Computed values

## rutile tin dioxide in P4<sub>2</sub>/mnm, Mg<sub>Sn</sub>, charge +1, spin 3/2, about Cs symmetry, nucleus: Sn with 6 O at 2.06 to 2.10 Å, 4.26 Å from the atom with the most spin, mean of 2 alike
PBEsol on HSE06 geometries results
remark: a lower, rearranged state exists; the ground state is unsure; not a gapped ground state in this method; the isotropic part lacks core polarization
¹¹⁹Sn isotropic hyperfine parameter: 12.6 MHz
anisotropic part (A∥ − a)/2 of the ¹¹⁹Sn hyperfine interaction: -0.25 MHz